Computed values

InTlCl₂ (Amm2) / r²SCAN+rVV10 / hole mass in the heaviest direction 3.20 mₑ / holes' distance to the next band at their edge 1.90 eV / electrons' least distance to the next band, among the states near their edge 0.96 eV / holes' least distance to the next band, among the states near their edge 1.73 eV
HoNaS₂ (R3̄m) / r²SCAN+rVV10 / hole mass in the heaviest direction 2.35 mₑ / density-of-states mass of the holes 1.89 mₑ / holes' distance to the next band at their edge 0.00 eV / holes' least distance to the next band, among the states near their edge 0.00 eV
beta-bismuth monoiodide (C2/m) / r²SCAN+rVV10 / hole mass in the heaviest direction 10.48 mₑ / holes' distance to the next band at their edge 0.50 eV / electrons' least distance to the next band, among the states near their edge 0.33 eV / holes' least distance to the next band, among the states near their edge 0.31 eV / mean mass of the heavier carrier 0.78 mₑ
SnPbI₄ (P2/m) / r²SCAN / hole mass in the heaviest direction 1.47 mₑ / holes' distance to the next band at their edge 1.13 eV / electrons' least distance to the next band, among the states near their edge 0.60 eV / holes' least distance to the next band, among the states near their edge 0.51 eV / distance from the electrons' edge to the other spin's 0.00 eV / distance from the holes' edge to the other spin's 0.00 eV
PtCd₂Te₂Br₄ (P3̄m1) / r²SCAN (remark: or more) / hole mass in the heaviest direction 50 mₑ
Li₈GeO₆ (C2) / a calculation of effective masses (r²SCAN on HSE06's structure, without spin-orbit coupling) (remark: or more) / hole mass in the heaviest direction 50 mₑ
AgP2 (P21/c) / r²SCAN / hole mass in the heaviest direction 1.57 mₑ / holes' distance to the next band at their edge 1.23 eV / electrons' least distance to the next band, among the states near their edge 0.27 eV / holes' least distance to the next band, among the states near their edge 0.97 eV / distance from the electrons' edge to the other spin's 0.00 eV / distance from the holes' edge to the other spin's 0.00 eV
Cs2GeSe4 (C2/m) / r²SCAN+rVV10 / hole mass in the heaviest direction 15.24 mₑ / holes' distance to the next band at their edge 0.50 eV / electrons' least distance to the next band, among the states near their edge 0.10 eV / holes' least distance to the next band, among the states near their edge 0.23 eV
copper chromium disulfide (R3m) / r²SCAN / hole mass in the heaviest direction 1.54 mₑ / holes' distance to the next band at their edge 0.00 eV / electrons' least distance to the next band, among the states near their edge 0.50 eV / holes' least distance to the next band, among the states near their edge 0.00 eV
CALYO (Cmcm) / r²SCAN (remark: or more) / hole mass in the heaviest direction 50 mₑ
ThNBr (P4/nmm) / r²SCAN+rVV10 (remark: or more) / hole mass in the heaviest direction 50 mₑ
t-barium tetrafluorostannate / r²SCAN+rVV10 (remark: or more) / hole mass in the heaviest direction 50 mₑ
SnFeSe₂ (Pmmn) / r²SCAN (remark: or more) / hole mass in the heaviest direction 50 mₑ
In3AsTe2I2 (P3m1) / r²SCAN+rVV10 / hole mass in the heaviest direction 38.35 mₑ / holes' distance to the next band at their edge 0.00 eV / electrons' least distance to the next band, among the states near their edge 0.60 eV / holes' least distance to the next band, among the states near their edge 0.00 eV / mean electron mass within the layers 0.10 mₑ
MnLiSb (F4̄3m) / r²SCAN+rVV10 / hole mass in the heaviest direction 1.27 mₑ / holes' distance to the next band at their edge 0.11 eV / electrons' least distance to the next band, among the states near their edge 0.40 eV / holes' least distance to the next band, among the states near their edge 0.03 eV
nickel aluminate (Imma) / r²SCAN+U (remark: or more) / hole mass in the heaviest direction 50 mₑ